First-principles data

Q: What does r²SCAN give for a Ga atom (neighbours O at 1.82, 1.86 and 1.89 Å; nearest metal Zn at 2.57 Å; 4.32 Å from the defect) with the most spin in its sphere at an O vacancy holding one H (charge 0; as H on metal; the missing O was bonded to 2 In and 2 Zn; nearest metals Zn at 1.9 Å, In at 2.1 Å, In at 2.3 Å, Zn at 2.4 Å and Ga at 2.7 Å) in amorphous In-Ga-Zn oxide (In:Ga:Zn = 2:1:2) (remark: not checked against measurements; a learned potential made the glass; it may ionize in a larger cell; this method's Ga and In couplings were 30 to 70% too small in two measured radicals; the isotropic part lacks core polarization; this form is never the stable one in HSE06)?
A: The isotropic ⁶⁹Ga hyperfine coupling is 2399 MHz, the principal ⁶⁹Ga hyperfine value (smallest in size) is 2328 MHz, the principal ⁶⁹Ga hyperfine value (middle in size) is 2329 MHz and the principal ⁶⁹Ga hyperfine value (largest in size) is 2541 MHz.

Q: What does LAK on r²SCAN geometries give for a Ga atom (neighbours O at 1.82, 1.87 and 1.90 Å; nearest metal Ga at 2.99 Å; 2.2 Å from the defect) with the most spin in its sphere at interstitial H (charge 0; as a hydroxyl; nearest metals Ga at 2.2 Å, Ga at 2.6 Å, Ga at 2.7 Å, Ga at 2.7 Å and Ga at 2.7 Å) in Ga2O3 (amorphous) (remark: not checked against measurements; a learned potential made the glass; the isotropic part lacks core polarization; this form is never the stable one in HSE06)?
A: The isotropic ⁶⁹Ga hyperfine coupling is 3368 MHz, the principal ⁶⁹Ga hyperfine value (smallest in size) is 3275 MHz, the principal ⁶⁹Ga hyperfine value (middle in size) is 3275 MHz and the principal ⁶⁹Ga hyperfine value (largest in size) is 3555 MHz.

Task: estimate the r²SCAN result for a Ga atom (neighbours O at 1.80, 1.83 and 1.87 Å; nearest metal Zn at 3.13 Å; 1.9 Å from the defect) with the most spin in its sphere at an O vacancy (charge +1; the missing O was bonded to 3 In and 1 Ga; nearest metals Ga at 1.9 Å, In at 2.3 Å, In at 2.5 Å, In at 2.8 Å and In at 3.5 Å) in amorphous In-Ga-Zn-O (In:Ga:Zn = 10:1:1) (remark: not checked against measurements; a learned potential made the glass; this method's Ga and In couplings were 30 to 70% too small in two measured radicals; the isotropic part lacks core polarization; this form is never the stable one in HSE06).
Answer: isotropic ⁶⁹Ga hyperfine coupling 1304 MHz, principal ⁶⁹Ga hyperfine value (smallest in size) 1243 MHz, principal ⁶⁹Ga hyperfine value (middle in size) 1245 MHz and principal ⁶⁹Ga hyperfine value (largest in size) 1423 MHz

Task: estimate the HSE06 on r²SCAN geometries result for a Ga atom (neighbours O at 1.90, 1.95, 1.96, 2.00, 2.02 and 2.05 Å; nearest metal Ga at 2.78 Å; 4.7 Å from the defect) at an O vacancy holding one H (charge 0; as H on metal; the missing O was bonded to 3 Ga; nearest metals Ga at 1.6 Å, Ga at 1.8 Å, Ga at 2.3 Å, Ga at 3.4 Å and Ga at 3.5 Å) in gallium zinc oxide (amorphous, 5 Ga per 1 Zn) (remark: not checked against measurements; a learned potential made the glass; this method's Ga and In couplings were 30 to 70% too small in two measured radicals; the isotropic part lacks core polarization; this form is never the stable one in HSE06).
Answer: isotropic ⁶⁹Ga hyperfine coupling 62.4 MHz, principal ⁶⁹Ga hyperfine value (smallest in size) 59.6 MHz, principal ⁶⁹Ga hyperfine value (middle in size) 59.7 MHz and principal ⁶⁹Ga hyperfine value (largest in size) 67.9 MHz

Q: What does LAK on r²SCAN geometries give for a Ga atom (neighbours O at 1.81, 1.82 and 1.84 Å; nearest metal In at 3.20 Å; 1.93 Å from the defect) with the most spin in its sphere at an O vacancy (charge +1; the missing O was bonded to 2 In and 1 Ga; nearest metals Ga at 1.9 Å, In at 2.0 Å, In at 2.7 Å, In at 3.3 Å and In at 3.5 Å) in amorphous In-Ga oxide (In:Ga = 2:1) (remark: not checked against measurements; a learned potential made the glass; it may ionize in a larger cell; the isotropic part lacks core polarization; this form is never the stable one in HSE06)?
A: The isotropic ⁶⁹Ga hyperfine coupling is 1183 MHz, the principal ⁶⁹Ga hyperfine value (smallest in size) is 1124 MHz, the principal ⁶⁹Ga hyperfine value (middle in size) is 1125 MHz and the principal ⁶⁹Ga hyperfine value (largest in size) is 1300 MHz.

Task: estimate the LAK on r²SCAN geometries result for a Ga atom (neighbours O at 1.83, 1.86 and 1.88 Å; nearest metal Ga at 3.12 Å; 1.86 Å from the defect) with the most spin in its sphere at an O vacancy (charge +1; the missing O was bonded to 3 Ga; nearest metals Ga at 1.9 Å, Ga at 2.1 Å, Ga at 2.4 Å, Ga at 2.8 Å and Zn at 3.1 Å) in gallium zinc oxide (amorphous, 2 Ga per 1 Zn) (remark: not checked against measurements; a learned potential made the glass; the isotropic part lacks core polarization; this form is never the stable one in HSE06).
Answer: isotropic ⁶⁹Ga hyperfine coupling 1833 MHz, principal ⁶⁹Ga hyperfine value (smallest in size) 1768 MHz, principal ⁶⁹Ga hyperfine value (middle in size) 1768 MHz and principal ⁶⁹Ga hyperfine value (largest in size) 1964 MHz

Q: What does r²SCAN give for a Ga atom (neighbours O at 1.82, 1.84, 1.86 and 1.91 Å; nearest metal Ga at 3.05 Å; 3.73 Å from the defect) at an O vacancy (charge +1; the missing O was bonded to 1 In and 2 Ga; nearest metals Ga at 1.6 Å, Ga at 1.7 Å, In at 2.6 Å, Ga at 3.3 Å and In at 3.7 Å) in indium gallium oxide (amorphous, 1 In per 5 Ga) (remark: not checked against measurements; a learned potential made the glass; this method's Ga and In couplings were 30 to 70% too small in two measured radicals; the isotropic part lacks core polarization; this form is never the stable one in HSE06)?
A: The isotropic ⁶⁹Ga hyperfine coupling is 74.3 MHz, the principal ⁶⁹Ga hyperfine value (smallest in size) is 70.3 MHz, the principal ⁶⁹Ga hyperfine value (middle in size) is 70.9 MHz and the principal ⁶⁹Ga hyperfine value (largest in size) is 81.6 MHz.

Q: What does HSE06 on r²SCAN geometries give for a Ga atom (neighbours O at 1.85, 1.87 and 1.89 Å; nearest metal In at 2.91 Å; 1.8 Å from the defect) with the most spin in its sphere at an O vacancy (charge +1; the missing O was bonded to 1 In and 2 Ga; nearest metals Ga at 1.8 Å, Ga at 2.0 Å, In at 2.3 Å, In at 3.3 Å and Ga at 3.5 Å) in indium gallium oxide (amorphous, 1 In per 2 Ga) (remark: not checked against measurements; a learned potential made the glass; it may ionize in a larger cell; this method's Ga and In couplings were 30 to 70% too small in two measured radicals; the isotropic part lacks core polarization; this form is never the stable one in HSE06)?
A: The isotropic ⁶⁹Ga hyperfine coupling is 2540 MHz, the principal ⁶⁹Ga hyperfine value (smallest in size) is 2478 MHz, the principal ⁶⁹Ga hyperfine value (middle in size) is 2481 MHz and the principal ⁶⁹Ga hyperfine value (largest in size) is 2661 MHz.

Q: What does LAK on r²SCAN geometries give for a Ga atom (neighbours O at 1.83, 1.85 and 1.91 Å; H at 1.62 Å; nearest metal Ga at 2.86 Å; 1.62 Å from the defect) at an O vacancy holding one H (charge 0; as H on metal; the missing O was bonded to 1 In and 3 Ga; nearest metals Ga at 1.7 Å, In at 2.2 Å, Ga at 2.3 Å, Ga at 2.4 Å and Ga at 3.0 Å) in amorphous In-Ga-Zn-O (In:Ga:Zn = 1:3:2) (remark: not checked against measurements; a learned potential made the glass; the isotropic part lacks core polarization; this form is never the stable one in HSE06)?
A: The isotropic ⁶⁹Ga hyperfine coupling is 192 MHz, the principal ⁶⁹Ga hyperfine value (smallest in size) is 176 MHz, the principal ⁶⁹Ga hyperfine value (middle in size) is 177 MHz and the principal ⁶⁹Ga hyperfine value (largest in size) is 225 MHz.

Task: estimate the HSE06 on r²SCAN geometries result for a Ga atom (neighbours O at 1.83, 1.86, 1.88 and 1.89 Å; nearest metal Ga at 3.10 Å; 2.83 Å from the defect) at interstitial H (charge 0; as H on metal; nearest metals Zn at 1.8 Å, Ga at 2.5 Å, Ga at 2.6 Å, Ga at 2.8 Å and Zn at 2.9 Å) in InGaZnO4 (amorphous) (remark: a learned potential made the glass; the structure isn't a minimum in HSE06; this method's Ga and In couplings were 30 to 70% too small in two measured radicals; the isotropic part lacks core polarization; this form is never the stable one in HSE06).
Answer: isotropic ⁶⁹Ga hyperfine coupling -21.6 MHz, principal ⁶⁹Ga hyperfine value (smallest in size) -21.1 MHz, principal ⁶⁹Ga hyperfine value (middle in size) -21.2 MHz and principal ⁶⁹Ga hyperfine value (largest in size) -22.6 MHz

Task: estimate the r²SCAN result for a Ga atom (neighbours O at 1.84, 1.85 and 1.93 Å; nearest metal Zn at 2.99 Å; 1.85 Å from the defect) with the most spin in its sphere at an O vacancy (charge +1; the missing O was bonded to 2 Ga and 2 Zn; nearest metals Ga at 1.8 Å, Zn at 1.9 Å, Ga at 2.4 Å, Zn at 2.4 Å and Ga at 3.5 Å) in amorphous In-Ga-Zn-O (In:Ga:Zn = 1:3:6) (remark: not checked against measurements; a learned potential made the glass; this method's Ga and In couplings were 30 to 70% too small in two measured radicals; the isotropic part lacks core polarization; this form is never the stable one in HSE06).
Answer: isotropic ⁶⁹Ga hyperfine coupling 2504 MHz, principal ⁶⁹Ga hyperfine value (smallest in size) 2430 MHz, principal ⁶⁹Ga hyperfine value (middle in size) 2432 MHz and principal ⁶⁹Ga hyperfine value (largest in size) 2649 MHz

Task: estimate the r²SCAN result for a Ga atom (neighbours O at 1.85, 1.85 and 1.89 Å; nearest metal Zn at 2.61 Å; 2.51 Å from the defect) with the most spin in its sphere at an O vacancy holding one H (charge 0; as H on metal; the missing O was bonded to 2 Ga and 1 Zn; nearest metals Ga at 1.9 Å, Ga at 2.0 Å, Ga at 2.5 Å, Zn at 2.5 Å and Zn at 3.1 Å) in gallium zinc oxide (amorphous, 1 Ga per 5 Zn) (remark: not checked against measurements; a learned potential made the glass; this method's Ga and In couplings were 30 to 70% too small in two measured radicals; the isotropic part lacks core polarization; this form is never the stable one in HSE06).
Answer: isotropic ⁶⁹Ga hyperfine coupling 1747 MHz, principal ⁶⁹Ga hyperfine value (smallest in size) 1677 MHz, principal ⁶⁹Ga hyperfine value (middle in size) 1680 MHz and principal ⁶⁹Ga hyperfine value (largest in size) 1885 MHz

Task: estimate the LAK on r²SCAN geometries result for a Ga atom (neighbours O at 1.81, 1.82, 1.85 and 1.91 Å; nearest metal Zn at 2.97 Å; 4.33 Å from the defect) at an O vacancy (charge +1; the missing O was bonded to 3 Ga; nearest metals Ga at 1.6 Å, Ga at 1.9 Å, Ga at 2.7 Å, Zn at 3.2 Å and Zn at 3.2 Å) in gallium zinc oxide (amorphous, 1 Ga per 1 Zn) (remark: not checked against measurements; a learned potential made the glass; the isotropic part lacks core polarization; this form is never the stable one in HSE06).
Answer: isotropic ⁶⁹Ga hyperfine coupling 22.6 MHz, principal ⁶⁹Ga hyperfine value (smallest in size) 20.0 MHz, principal ⁶⁹Ga hyperfine value (middle in size) 20.8 MHz and principal ⁶⁹Ga hyperfine value (largest in size) 27.2 MHz

Task: estimate the r²SCAN result for the metal with the most spin at an O vacancy (charge +1) in amorphous In-Ga-Zn-O (In:Ga:Zn = 2:1:1) (remark: not checked against measurements; a learned potential made the glass; this method's Ga and In couplings were 30 to 70% too small in two measured radicals; the isotropic part lacks core polarization; such forms are almost never the stable ones; some sites may ionize in a larger cell).
Answer: isotropic ⁶⁹Ga hyperfine coupling (mean over 5 sites where that is Ga) 1637 MHz, isotropic ⁶⁹Ga hyperfine coupling (lowest of 5 sites where that is Ga) 617 MHz, isotropic ⁶⁹Ga hyperfine coupling (highest of 5 sites where that is Ga) 2224 MHz and scatter (1σ) of the isotropic ⁶⁹Ga hyperfine coupling (over 5 sites where that is Ga) 603 MHz

Task: estimate the HSE06 on r²SCAN geometries result for a Ga atom (neighbours O at 1.82, 1.85, 1.86 and 1.86 Å; nearest metal Zn at 2.81 Å; 2.31 Å from the defect) at interstitial H (charge 0; as H on metal; nearest metals Zn at 1.7 Å, Ga at 2.3 Å, Ga at 2.6 Å, Ga at 2.9 Å and Ga at 3.0 Å) in amorphous In-Ga-Zn-O (In:Ga:Zn = 1:2:1) (remark: a learned potential made the glass; this method's Ga and In couplings were 30 to 70% too small in two measured radicals; the isotropic part lacks core polarization; this form is never the stable one in HSE06).
Answer: isotropic ⁶⁹Ga hyperfine coupling -60.5 MHz, principal ⁶⁹Ga hyperfine value (smallest in size) -59.0 MHz, principal ⁶⁹Ga hyperfine value (middle in size) -60.9 MHz and principal ⁶⁹Ga hyperfine value (largest in size) -61.6 MHz